Relaxed structures from a DFT study of interstitial Li at the Si core of the basal 90° Shockley partial in SiC (P63mc)

They can include metastable forms and reference structures, such as a clean host or a free molecule. Learned potentials proposed many of the starting structures, and made any amorphous part.

The defect in the dipole's cell (C448LiSi448, charge -1), relaxed in r2SCAN:
897
Lattice="19.5527 -20.1928 -1.5565 17.7566 20.1928 1.5522 0 0 12.3107" pbc="T T T"
Si 8.974 -2.385 -0.185
C 8.89 -5.503 -0.063
C 17.579 -17.965 -0.013
Si 19.37 -17.34 -0.006
C 19.456 -15.448 -0.01
Si 15.943 -14.794 -0.008
Si 21.243 -14.826 -0.012
C 15.975 -12.902 -0.01
C 21.287 -12.921 -0.012
Si 14.211 -12.274 -0.011
Si 19.515 -12.289 -0.011
Si 24.855 -12.312 -0.02
C 14.206 -10.399 -0.012
C 19.522 -10.395 -0.012
C 24.867 -10.399 -0.015
Si 12.431 -9.789 -0.014
Si 17.744 -9.766 -0.011
Si 23.084 -9.758 -0.014
Si 28.433 -9.765 -0.017
C 12.412 -7.915 -0.019
C 17.72 -7.872 -0.011
C 23.076 -7.847 -0.012
C 28.444 -7.836 -0.011
Si 8.884 -7.352 -0.035
Si 14.171 -7.282 -0.013
Si 19.489 -7.242 -0.01
Si 24.858 -7.204 -0.013
Si 30.237 -7.212 -0.019
C 14.13 -5.405 -0.01
C 19.435 -5.351 -0.009
C 24.83 -5.292 -0.008
C 30.265 -5.298 -0.023
Si 10.645 -4.886 -0.02
Si 5.409 -4.811 -0.021
Si 15.874 -4.747 -0.008
Si 21.199 -4.708 -0.012
Si 32.085 -4.692 -0.013
Si 26.622 -4.635 0.017
C 10.653 -3.055 -0.01
C 5.49 -2.925 -0.019
C 15.774 -2.856 -0.001
C 21.08 -2.812 -0.016
C 32.168 -2.786 -0.017
Si 13.988 -2.253 0.002
Si 3.789 -2.236 0.011
Si 19.262 -2.196 -0.009
Si 24.647 -2.114 0.012
Si 30.385 -2.109 -0.035
C 13.783 -0.365 0.026
C 19.051 -0.311 -0.004
C 36.012 -0.305 -0.004
C 26.574 -2.708 0.073
C 4.053 -0.345 0.072
Si 5.931 0.245 0.124
Si 11.989 0.23 0.07
Si 27.159 0.532 0.378
Si 9.403 0.206 1.201
C 8.072 -3.027 1.362
Si 25.02 0.56 1.359
C 8.966 2.096 1.413
C 20.232 -17.98 1.534
Si 22.037 -17.363 1.535
C 22.12 -15.466 1.53
C 16.809 -15.43 1.529
Si 23.92 -14.851 1.522
Si 18.586 -14.81 1.527
C 13.331 -12.877 1.53
C 18.628 -12.912 1.528
C 23.957 -12.939 1.521
Si 16.861 -12.281 1.528
Si 22.181 -12.297 1.525
C 11.551 -10.408 1.527
C 16.861 -10.397 1.527
C 22.192 -10.394 1.526
C 27.54 -10.411 1.521
Si 9.774 -9.806 1.524
Si 15.086 -9.776 1.527
Si 20.409 -9.763 1.527
Si 25.761 -9.758 1.524
C 9.765 -7.941 1.511
C 15.063 -7.892 1.525
C 20.39 -7.863 1.528
C 25.763 -7.834 1.527
Si 11.53 -7.324 1.525
Si 16.824 -7.256 1.528
Si 22.165 -7.231 1.527
Si 27.551 -7.194 1.532
C 6.257 -5.455 1.515
C 11.509 -5.463 1.528
C 16.772 -5.37 1.53
C 22.115 -5.336 1.528
C 27.559 -5.271 1.543
Si 8.03 -4.876 1.457
Si 13.242 -4.786 1.529
Si 18.526 -4.726 1.53
Si 23.887 -4.69 1.524
Si 29.394 -4.672 1.53
C 2.888 -2.87 1.542
C 13.168 -2.895 1.541
C 18.412 -2.832 1.532
C 23.756 -2.796 1.52
C 29.476 -2.774 1.529
Si 6.372 -2.356 1.526
Si 11.396 -2.31 1.525
Si 16.609 -2.215 1.54
Si 21.923 -2.175 1.525
Si 33.121 -2.174 1.528
C 21.687 -0.29 1.527
C 33.364 -0.284 1.504
Si 19.886 0.332 1.539
Si 35.162 0.339 1.524
Si 29.928 0.405 1.541
C 14.379 2.178 1.549
C 19.716 2.223 1.54
C 24.898 2.397 1.547
Si 5.179 2.796 1.543
Si 10.749 2.757 1.515
Si 16.149 2.822 1.544
Si 21.459 2.869 1.537
Si 31.86 2.896 1.542
C 5.249 4.697 1.536
C 10.687 4.66 1.529
C 16.066 4.713 1.541
C 21.394 4.753 1.544
C 31.925 4.783 1.546
Si 7.055 5.307 1.508
Si 12.468 5.315 1.538
Si 17.836 5.356 1.541
Si 23.145 5.409 1.55
Si 28.428 5.459 1.549
C 7.08 7.229 1.526
C 12.445 7.225 1.54
C 17.798 7.251 1.542
C 23.119 7.287 1.547
C 28.428 7.324 1.545
Si 10.655 7.852 1.537
Si 16.013 7.87 1.542
Si 21.342 7.89 1.544
Si 26.654 7.917 1.549
C 10.659 9.77 1.54
C 16.008 9.764 1.543
C 21.329 9.767 1.542
C 26.645 9.778 1.539
Si 14.23 10.401 1.542
Si 19.558 10.397 1.543
Si 24.869 10.384 1.54
C 14.253 12.306 1.545
C 19.573 12.288 1.544
C 24.866 12.252 1.535
Si 16.041 12.929 1.545
Si 21.348 12.9 1.542
C 16.097 14.822 1.548
C 21.39 14.781 1.543
Si 17.893 15.45 1.549
Si 27.7 -2.148 1.556
C 11.154 -0.421 1.591
C 1.343 -0.316 1.552
C 16.389 -0.33 1.557
Si 3.151 0.305 1.569
Si 14.568 0.285 1.582
C 3.353 2.194 1.551
C 30.084 2.295 1.561
Si 26.662 2.996 1.605
C 26.664 4.849 1.575
C 18.005 17.345 1.556
Si 16.257 17.996 1.553
C 6.745 -0.522 1.759
C 28.142 -0.243 1.767
C 8.277 -0.526 2.472
Li 26.365 -0.703 2.809
Si 8.808 -2.356 2.905
Si 8.883 -7.339 3.045
C 8.879 -5.479 3.02
Si 10.618 -4.83 3.049
Si 24.599 -2.176 3.047
C 30.826 -0.252 3.023
C 24.397 -0.245 3.001
Si 7.939 2.72 2.972
C 7.954 4.642 3.026
C 17.576 -17.964 3.068
Si 19.365 -17.341 3.068
C 19.454 -15.447 3.068
Si 15.955 -14.782 3.068
Si 21.242 -14.823 3.067
C 15.982 -12.895 3.069
C 21.286 -12.919 3.065
Si 14.214 -12.276 3.071
Si 19.514 -12.289 3.067
Si 24.856 -12.314 3.058
C 14.209 -10.402 3.068
C 19.521 -10.395 3.067
C 24.868 -10.4 3.063
Si 12.434 -9.794 3.065
Si 17.743 -9.767 3.067
Si 23.085 -9.759 3.065
Si 28.434 -9.764 3.062
C 12.418 -7.925 3.059
C 17.719 -7.873 3.067
C 23.076 -7.847 3.066
C 28.444 -7.836 3.07
Si 14.174 -7.283 3.063
Si 19.488 -7.243 3.067
Si 24.858 -7.204 3.067
Si 30.237 -7.213 3.073
C 14.133 -5.406 3.064
C 19.433 -5.353 3.069
C 24.829 -5.289 3.067
C 30.268 -5.297 3.082
Si 5.409 -4.817 3.065
Si 15.874 -4.746 3.069
Si 21.197 -4.711 3.067
Si 32.092 -4.701 3.074
Si 26.621 -4.631 3.072
C 5.496 -2.94 3.073
C 10.575 -2.936 3.055
C 15.77 -2.852 3.077
C 21.077 -2.817 3.068
C 32.186 -2.807 3.079
C 26.572 -2.693 3.073
Si 3.785 -2.246 3.081
Si 13.979 -2.247 3.084
Si 19.259 -2.198 3.073
Si 30.422 -2.113 3.075
C 13.698 -0.365 3.139
C 3.972 -0.35 3.111
C 19.042 -0.314 3.071
C 36 -0.301 3.077
Si 5.763 0.243 3.145
Si 0.503 0.324 3.096
Si 17.243 0.313 3.084
Si 22.536 0.364 3.052
Si 32.57 0.364 3.052
C 6.067 2.132 3.067
C 11.66 2.12 3.085
C 17.065 2.206 3.081
C 22.345 2.249 3.079
C 32.712 2.258 3.078
Si 13.45 2.782 3.088
Si 18.819 2.845 3.077
Si 24.059 2.941 3.099
Si 34.489 2.874 3.08
Si 29.291 3.014 3.094
C 13.376 4.681 3.079
C 18.739 4.732 3.08
C 24.028 4.808 3.099
C 29.306 4.862 3.086
Si 9.757 5.277 3.064
Si 15.156 5.335 3.081
Si 20.499 5.376 3.082
Si 25.783 5.447 3.108
Si 31.079 5.443 3.085
C 9.759 7.207 3.074
C 15.123 7.238 3.081
C 20.463 7.265 3.082
C 25.771 7.314 3.092
Si 7.978 7.86 3.069
Si 13.334 7.859 3.081
Si 18.683 7.879 3.081
Si 23.996 7.906 3.086
Si 29.315 7.921 3.084
C 13.333 9.765 3.082
C 18.673 9.766 3.081
C 23.984 9.772 3.08
Si 11.554 10.415 3.08
Si 16.899 10.399 3.082
Si 22.212 10.392 3.081
C 11.572 12.338 3.083
C 16.92 12.297 3.084
C 22.217 12.271 3.08
Si 13.369 12.948 3.083
Si 18.7 12.919 3.084
Si 23.991 12.87 3.073
C 13.414 14.848 3.084
C 18.754 14.808 3.087
Si 20.539 15.429 3.085
Si 15.224 15.466 3.087
C 15.33 17.363 3.089
Si 18.911 17.982 3.095
Si 11.819 0.22 3.186
C 27.532 2.404 3.156
Si 27.983 0.643 3.506
Si 8.337 0.214 4.294
C 8.057 -3.006 4.495
Si 30.022 0.546 4.499
C 8.795 2.081 4.502
C 20.23 -17.977 4.608
Si 22.037 -17.357 4.613
C 22.12 -15.463 4.604
C 16.808 -15.433 4.609
Si 23.918 -14.852 4.596
Si 18.587 -14.809 4.609
C 13.327 -12.888 4.609
C 18.627 -12.911 4.607
C 23.956 -12.939 4.597
Si 16.861 -12.281 4.608
Si 22.18 -12.297 4.603
C 11.551 -10.409 4.604
C 16.861 -10.396 4.607
C 22.192 -10.395 4.604
C 27.54 -10.412 4.598
Si 9.775 -9.807 4.599
Si 15.086 -9.774 4.606
Si 20.409 -9.763 4.605
Si 25.761 -9.756 4.602
C 9.766 -7.944 4.584
C 15.062 -7.89 4.604
C 20.391 -7.861 4.606
C 25.763 -7.831 4.605
Si 11.529 -7.322 4.589
Si 16.824 -7.256 4.606
Si 22.168 -7.227 4.606
Si 27.548 -7.185 4.609
C 6.258 -5.461 4.597
C 11.507 -5.457 4.582
C 16.771 -5.37 4.608
C 22.121 -5.329 4.607
C 27.538 -5.248 4.619
Si 8.021 -4.867 4.556
Si 13.248 -4.797 4.603
Si 18.525 -4.726 4.609
Si 23.897 -4.684 4.611
Si 29.347 -4.618 4.608
C 2.891 -2.866 4.621
C 13.182 -2.917 4.612
C 18.41 -2.833 4.612
C 23.79 -2.78 4.613
C 29.347 -2.642 4.607
Si 11.415 -2.363 4.625
Si 6.376 -2.297 4.608
Si 16.61 -2.216 4.616
Si 21.932 -2.174 4.607
Si 33.13 -2.173 4.611
C 1.36 -0.317 4.642
C 16.403 -0.33 4.623
C 21.685 -0.295 4.58
C 33.362 -0.281 4.611
Si 14.593 0.288 4.639
Si 19.884 0.328 4.601
Si 35.162 0.341 4.621
Si 25.086 0.42 4.623
C 3.366 2.189 4.635
C 14.394 2.181 4.622
C 19.713 2.221 4.615
C 24.947 2.3 4.629
C 30.155 2.4 4.626
Si 10.68 2.684 4.597
Si 5.199 2.783 4.629
Si 16.157 2.825 4.62
Si 21.455 2.868 4.617
Si 31.905 2.946 4.624
C 10.654 4.619 4.609
C 5.256 4.688 4.615
C 16.071 4.715 4.618
C 21.391 4.753 4.62
C 31.945 4.815 4.622
Si 7.062 5.292 4.587
Si 12.451 5.295 4.615
Si 17.839 5.358 4.619
Si 23.139 5.419 4.628
Si 28.43 5.453 4.636
C 7.082 7.221 4.604
C 12.437 7.214 4.617
C 17.8 7.253 4.62
C 23.115 7.293 4.625
C 28.429 7.32 4.625
Si 10.653 7.852 4.614
Si 16.014 7.87 4.619
Si 21.34 7.892 4.622
Si 26.654 7.916 4.628
C 10.659 9.77 4.617
C 16.008 9.765 4.62
C 21.328 9.769 4.62
C 26.645 9.777 4.616
Si 14.23 10.403 4.62
Si 19.557 10.398 4.621
Si 24.87 10.386 4.617
C 14.253 12.31 4.622
C 19.572 12.287 4.622
C 24.867 12.256 4.612
Si 16.041 12.93 4.623
Si 21.347 12.899 4.62
C 16.097 14.824 4.625
C 21.389 14.779 4.621
Si 17.892 15.452 4.626
C 18.004 17.349 4.633
Si 16.254 17.997 4.631
Si 27.414 -2.082 4.685
C 6.592 -0.402 4.688
Si 3.177 0.3 4.667
Si 26.665 2.988 4.679
C 26.662 4.844 4.652
C 11.024 -0.534 4.835
C 26.9 -0.218 4.768
C 9.482 -0.554 5.512
Si 8.974 -2.385 5.97
C 17.58 -17.965 6.144
C 19.456 -15.448 6.146
Si 15.943 -14.794 6.148
Si 21.243 -14.826 6.144
C 15.975 -12.903 6.146
C 21.287 -12.921 6.143
Si 14.21 -12.275 6.146
Si 19.515 -12.289 6.145
Si 24.855 -12.312 6.136
C 14.206 -10.4 6.144
C 19.522 -10.395 6.144
C 24.867 -10.399 6.14
Si 12.431 -9.79 6.142
Si 17.744 -9.766 6.145
Si 23.084 -9.757 6.142
Si 28.433 -9.764 6.138
C 12.412 -7.915 6.136
C 17.72 -7.872 6.145
C 23.077 -7.846 6.144
C 28.443 -7.835 6.144
Si 8.884 -7.352 6.12
Si 14.171 -7.282 6.143
Si 19.489 -7.242 6.146
Si 24.859 -7.202 6.145
Si 30.236 -7.21 6.138
C 8.89 -5.503 6.092
C 14.13 -5.405 6.146
C 19.434 -5.351 6.147
C 30.263 -5.294 6.135
Si 10.644 -4.886 6.136
Si 5.409 -4.811 6.134
Si 15.874 -4.747 6.148
Si 21.198 -4.708 6.147
Si 32.084 -4.692 6.144
C 10.652 -3.055 6.146
C 5.49 -2.925 6.136
C 21.08 -2.813 6.147
C 32.167 -2.787 6.141
Si 30.382 -2.109 6.133
C 24.226 -0.264 6.105
C 30.657 -0.218 6.098
Si 22.481 0.353 6.129
Si 32.512 0.376 6.138
C 11.686 2.122 6.141
Si 7.949 2.721 6.09
C 7.957 4.644 6.125
Si 9.758 5.282 6.144
Si 7.979 7.86 6.146
Si 19.371 -17.34 6.15
C 24.831 -5.288 6.151
Si 26.621 -4.622 6.18
C 15.773 -2.856 6.155
C 26.567 -2.685 6.238
Si 13.988 -2.253 6.158
Si 3.789 -2.236 6.166
Si 19.261 -2.197 6.15
Si 24.645 -2.115 6.171
C 13.783 -0.365 6.181
C 4.053 -0.345 6.227
C 19.051 -0.311 6.152
C 36.012 -0.305 6.153
Si 11.989 0.23 6.225
Si 0.498 0.326 6.168
Si 17.238 0.312 6.165
C 6.098 2.141 6.183
C 17.063 2.205 6.161
C 22.338 2.248 6.151
C 32.703 2.257 6.16
C 27.515 2.356 6.224
Si 13.462 2.795 6.152
Si 18.82 2.842 6.158
Si 24.057 2.941 6.157
Si 34.484 2.867 6.159
Si 29.276 2.954 6.18
C 13.381 4.688 6.154
C 18.739 4.73 6.158
C 24.027 4.808 6.16
C 29.294 4.824 6.171
Si 15.159 5.338 6.155
Si 20.499 5.374 6.16
Si 25.784 5.448 6.184
Si 31.067 5.424 6.162
C 9.76 7.209 6.151
C 15.124 7.24 6.157
C 20.463 7.263 6.16
C 25.77 7.314 6.169
Si 13.334 7.858 6.155
Si 18.683 7.879 6.159
Si 23.995 7.906 6.164
Si 29.315 7.92 6.162
C 13.335 9.763 6.157
C 18.673 9.766 6.16
C 23.984 9.772 6.157
Si 11.556 10.411 6.158
Si 16.899 10.399 6.16
Si 22.212 10.392 6.158
C 11.576 12.328 6.162
C 16.92 12.297 6.161
C 22.217 12.271 6.158
Si 13.371 12.946 6.163
Si 18.7 12.919 6.161
Si 23.992 12.867 6.153
C 13.42 14.845 6.167
C 18.754 14.809 6.164
Si 20.54 15.431 6.163
Si 15.227 15.466 6.166
C 15.336 17.363 6.17
Si 18.913 17.982 6.176
Si 5.93 0.245 6.279
Si 27.163 0.542 6.522
Si 9.403 0.206 7.356
C 8.072 -3.027 7.517
Si 8.03 -4.876 7.612
Si 25.079 0.529 7.559
C 8.966 2.096 7.568
C 20.232 -17.98 7.69
C 22.121 -15.466 7.685
C 16.807 -15.431 7.684
Si 23.92 -14.851 7.678
Si 18.585 -14.811 7.683
C 13.328 -12.882 7.685
C 18.627 -12.912 7.684
C 23.957 -12.939 7.676
Si 16.86 -12.283 7.684
Si 22.181 -12.297 7.681
C 11.55 -10.409 7.682
C 16.861 -10.397 7.683
C 22.192 -10.394 7.681
C 27.54 -10.411 7.676
Si 9.775 -9.806 7.679
Si 15.086 -9.777 7.683
Si 20.409 -9.762 7.683
Si 25.761 -9.757 7.679
C 9.765 -7.942 7.666
C 15.063 -7.892 7.681
C 20.392 -7.862 7.684
C 25.763 -7.834 7.683
Si 11.53 -7.324 7.681
Si 16.824 -7.256 7.684
Si 22.168 -7.227 7.683
Si 27.551 -7.191 7.687
C 6.257 -5.455 7.671
C 11.509 -5.463 7.684
C 16.772 -5.37 7.686
C 22.12 -5.331 7.684
C 27.557 -5.27 7.697
Si 13.242 -4.786 7.684
Si 18.526 -4.726 7.686
Si 23.893 -4.677 7.688
Si 29.386 -4.659 7.687
C 2.889 -2.87 7.697
C 13.167 -2.895 7.696
C 18.411 -2.833 7.689
C 23.777 -2.782 7.69
C 29.453 -2.76 7.689
Si 6.372 -2.356 7.681
Si 11.396 -2.31 7.681
Si 16.609 -2.216 7.696
Si 21.939 -2.174 7.687
Si 33.121 -2.174 7.686
C 11.154 -0.421 7.746
C 1.343 -0.316 7.708
C 16.388 -0.33 7.712
C 21.689 -0.291 7.685
C 33.368 -0.285 7.665
Si 3.151 0.305 7.725
Si 14.568 0.285 7.737
Si 19.889 0.331 7.695
Si 35.164 0.338 7.683
Si 29.93 0.402 7.689
C 3.353 2.194 7.707
C 14.378 2.178 7.704
C 19.718 2.223 7.695
C 30.082 2.292 7.716
C 24.906 2.383 7.703
Si 5.179 2.796 7.698
Si 10.749 2.757 7.67
Si 16.149 2.822 7.699
Si 21.462 2.868 7.694
Si 31.858 2.895 7.699
C 5.249 4.697 7.691
C 10.687 4.66 7.685
C 16.066 4.713 7.696
C 21.395 4.753 7.699
C 26.664 4.847 7.73
C 31.923 4.782 7.701
Si 7.055 5.307 7.664
Si 12.468 5.315 7.693
Si 17.836 5.356 7.697
Si 23.146 5.408 7.707
Si 28.427 5.457 7.705
C 7.08 7.229 7.681
C 12.444 7.226 7.695
C 17.798 7.251 7.698
C 23.119 7.286 7.703
C 28.428 7.323 7.7
Si 10.655 7.852 7.692
Si 16.013 7.87 7.697
Si 21.342 7.889 7.699
Si 26.654 7.917 7.705
C 10.659 9.77 7.696
C 16.008 9.764 7.698
C 21.329 9.767 7.697
C 26.645 9.778 7.694
Si 14.23 10.401 7.698
Si 19.558 10.397 7.698
Si 24.869 10.384 7.695
C 14.253 12.306 7.701
C 19.573 12.288 7.699
C 24.866 12.252 7.69
Si 16.041 12.929 7.701
Si 21.348 12.9 7.697
C 16.098 14.822 7.704
C 21.39 14.781 7.698
Si 17.893 15.45 7.705
C 18.006 17.345 7.711
Si 16.258 17.996 7.709
Si 27.659 -2.088 7.762
Si 26.66 2.992 7.76
C 6.745 -0.522 7.914
C 28.153 -0.237 7.886
C 8.277 -0.526 8.627
Si 8.808 -2.356 9.06
Si 7.94 2.72 9.127
C 17.574 -17.964 9.223
Si 19.364 -17.342 9.224
C 19.454 -15.447 9.224
Si 15.95 -14.785 9.223
Si 21.242 -14.823 9.223
C 15.98 -12.898 9.224
C 21.286 -12.92 9.22
Si 14.212 -12.279 9.226
Si 19.514 -12.289 9.222
Si 24.856 -12.314 9.213
C 14.208 -10.404 9.223
C 19.522 -10.395 9.222
C 24.868 -10.4 9.218
Si 12.434 -9.795 9.22
Si 17.743 -9.767 9.222
Si 23.085 -9.758 9.22
Si 28.434 -9.764 9.216
C 12.418 -7.926 9.215
C 17.72 -7.873 9.222
C 23.077 -7.846 9.222
C 28.445 -7.837 9.224
Si 8.883 -7.339 9.2
Si 14.173 -7.283 9.218
Si 19.489 -7.242 9.222
Si 24.859 -7.202 9.222
Si 30.236 -7.21 9.227
C 8.879 -5.479 9.175
C 14.132 -5.406 9.219
C 19.435 -5.352 9.224
C 24.833 -5.291 9.222
C 30.265 -5.295 9.236
Si 5.409 -4.817 9.22
Si 10.618 -4.83 9.204
Si 15.873 -4.746 9.225
Si 21.199 -4.708 9.223
Si 32.089 -4.7 9.228
Si 26.623 -4.624 9.227
C 5.496 -2.94 9.228
C 10.575 -2.936 9.211
C 15.769 -2.852 9.232
C 21.081 -2.816 9.224
C 32.183 -2.806 9.234
C 26.574 -2.692 9.229
Si 3.785 -2.246 9.236
Si 13.979 -2.247 9.24
Si 19.263 -2.198 9.228
Si 24.686 -2.117 9.197
Si 30.414 -2.113 9.226
C 19.04 -0.314 9.225
C 30.818 -0.251 9.177
C 36.001 -0.302 9.235
C 24.407 -0.236 9.154
Si 17.243 0.312 9.239
Si 22.549 0.363 9.204
Si 32.562 0.363 9.21
C 6.067 2.132 9.223
C 11.66 2.12 9.241
C 17.065 2.206 9.236
C 22.347 2.249 9.234
C 32.708 2.256 9.234
Si 2.485 2.829 9.247
Si 13.45 2.782 9.244
Si 18.819 2.845 9.232
Si 34.486 2.873 9.236
C 7.954 4.642 9.181
C 13.376 4.681 9.235
C 18.739 4.732 9.235
C 29.3 4.849 9.241
Si 9.757 5.277 9.219
Si 15.156 5.335 9.236
Si 20.499 5.376 9.236
Si 31.073 5.435 9.24
C 9.759 7.207 9.23
C 15.123 7.238 9.236
C 20.463 7.265 9.237
C 25.772 7.311 9.248
Si 7.978 7.861 9.224
Si 13.334 7.859 9.236
Si 18.683 7.879 9.236
Si 23.996 7.905 9.241
Si 29.314 7.919 9.239
C 13.333 9.765 9.237
C 18.673 9.766 9.237
C 23.984 9.771 9.235
Si 11.554 10.416 9.235
Si 16.899 10.399 9.237
Si 22.212 10.392 9.236
C 11.572 12.338 9.238
C 16.92 12.297 9.239
C 22.218 12.271 9.235
Si 13.368 12.949 9.238
Si 18.7 12.919 9.239
Si 23.991 12.87 9.229
C 13.414 14.848 9.24
C 18.754 14.808 9.242
Si 20.539 15.429 9.24
Si 15.224 15.466 9.242
C 15.331 17.363 9.245
C 13.697 -0.365 9.294
C 3.972 -0.35 9.266
Si 5.763 0.243 9.301
Si 11.819 0.22 9.341
Si 0.504 0.324 9.252
C 27.519 2.373 9.306
Si 24.065 2.933 9.254
Si 29.273 2.994 9.25
C 24.029 4.804 9.254
Si 25.784 5.443 9.264
Si 18.911 17.982 9.25
Si 27.874 0.561 9.602
Si 8.337 0.214 10.449
Si 29.962 0.535 10.632
C 9.766 -7.944 10.739
Si 11.529 -7.322 10.744
C 11.507 -5.457 10.737
Si 8.021 -4.867 10.711
C 8.057 -3.006 10.651
C 21.681 -0.294 10.729
Si 25.109 0.396 10.75
C 8.795 2.081 10.658
Si 7.062 5.292 10.742
C 20.229 -17.977 10.763
Si 22.036 -17.357 10.768
C 22.12 -15.463 10.759
C 16.806 -15.434 10.763
Si 23.918 -14.852 10.752
Si 18.586 -14.809 10.764
C 13.326 -12.89 10.765
C 18.627 -12.912 10.762
C 23.956 -12.939 10.752
Si 16.861 -12.281 10.763
Si 22.18 -12.297 10.758
C 11.551 -10.41 10.759
C 16.861 -10.396 10.762
C 22.192 -10.395 10.759
C 27.54 -10.412 10.753
Si 9.775 -9.808 10.754
Si 15.086 -9.774 10.76
Si 20.41 -9.762 10.76
Si 25.761 -9.757 10.756
C 15.062 -7.89 10.759
C 20.393 -7.859 10.761
C 25.763 -7.834 10.76
Si 16.824 -7.256 10.761
Si 22.17 -7.223 10.761
Si 27.548 -7.187 10.762
C 6.258 -5.461 10.752
C 16.771 -5.37 10.763
C 22.125 -5.325 10.761
C 27.54 -5.257 10.773
Si 13.248 -4.797 10.758
Si 18.526 -4.726 10.763
Si 23.904 -4.67 10.758
Si 29.344 -4.616 10.762
C 2.891 -2.866 10.777
C 13.182 -2.917 10.768
C 18.409 -2.833 10.766
C 23.813 -2.766 10.754
C 29.343 -2.642 10.76
Si 11.415 -2.363 10.781
Si 6.376 -2.297 10.764
Si 16.61 -2.216 10.771
Si 21.948 -2.171 10.756
Si 33.13 -2.173 10.764
Si 27.389 -2.07 10.817
C 6.592 -0.402 10.843
C 1.36 -0.318 10.798
C 16.402 -0.33 10.777
C 33.357 -0.282 10.767
Si 3.178 0.3 10.822
Si 14.593 0.288 10.794
Si 19.884 0.328 10.753
Si 35.158 0.341 10.777
C 3.366 2.189 10.79
C 14.394 2.181 10.777
C 19.713 2.221 10.769
C 24.947 2.291 10.787
C 30.137 2.386 10.779
Si 10.68 2.684 10.753
Si 5.2 2.783 10.785
Si 16.157 2.825 10.775
Si 21.455 2.869 10.769
Si 31.89 2.936 10.778
Si 26.665 2.973 10.831
C 10.654 4.619 10.765
C 5.256 4.688 10.771
C 16.071 4.715 10.774
C 21.391 4.754 10.775
C 26.663 4.833 10.807
C 31.94 4.808 10.777
Si 12.451 5.295 10.771
Si 17.839 5.358 10.774
Si 23.139 5.419 10.78
Si 28.428 5.447 10.79
C 7.082 7.221 10.759
C 12.437 7.214 10.772
C 17.799 7.253 10.775
C 23.115 7.293 10.779
C 28.429 7.316 10.78
Si 10.653 7.852 10.769
Si 16.014 7.87 10.774
Si 21.34 7.892 10.777
Si 26.655 7.915 10.783
C 10.659 9.769 10.772
C 16.008 9.765 10.775
C 21.328 9.769 10.775
C 26.645 9.776 10.772
Si 14.23 10.403 10.775
Si 19.557 10.397 10.776
Si 24.87 10.386 10.772
C 14.253 12.31 10.777
C 19.572 12.287 10.777
C 24.868 12.256 10.767
Si 16.041 12.93 10.778
Si 21.347 12.899 10.775
C 16.097 14.824 10.781
C 21.389 14.779 10.777
Si 17.893 15.452 10.782
C 18.005 17.349 10.788
Si 16.254 17.997 10.786
C 11.024 -0.534 10.99
C 26.884 -0.238 10.962
C 9.482 -0.554 11.668
C 24.21 -0.261 12.238
C 30.63 -0.217 12.246
Si 7.949 2.721 12.245
Si 0.498 0.326 12.323
Si 17.237 0.312 12.32
Si 22.47 0.355 12.273
Si 32.496 0.375 12.288
C 6.098 2.141 12.339
C 11.686 2.122 12.296
C 17.063 2.205 12.316
C 22.334 2.251 12.305
C 32.698 2.256 12.313
Si 13.462 2.795 12.307
Si 18.819 2.842 12.312
Si 24.053 2.946 12.302
Si 29.271 2.949 12.334
Si 34.48 2.866 12.313
C 7.957 4.644 12.28
C 13.381 4.688 12.31
C 18.739 4.731 12.313
C 24.026 4.811 12.313
C 29.292 4.821 12.327
Si 9.758 5.281 12.299
Si 15.159 5.338 12.311
Si 20.499 5.374 12.314
Si 25.785 5.446 12.337
Si 31.065 5.421 12.318
C 9.761 7.209 12.306
C 15.124 7.24 12.313
C 20.463 7.264 12.316
C 25.771 7.312 12.324
Si 7.979 7.86 12.301
Si 13.334 7.858 12.31
Si 18.683 7.879 12.315
Si 23.995 7.905 12.318
Si 29.315 7.919 12.316
C 13.335 9.763 12.312
C 18.673 9.766 12.315
C 23.984 9.772 12.312
Si 11.556 10.411 12.312
Si 16.899 10.399 12.315
Si 22.212 10.392 12.313
C 11.576 12.328 12.315
C 16.92 12.297 12.317
C 22.218 12.271 12.313
Si 13.37 12.946 12.318
Si 18.7 12.919 12.316
Si 23.992 12.867 12.308
C 13.419 14.845 12.321
C 18.754 14.809 12.319
Si 20.54 15.431 12.318
Si 15.226 15.466 12.321
C 15.336 17.363 12.325
Si 18.913 17.982 12.331
C 27.51 2.349 12.389
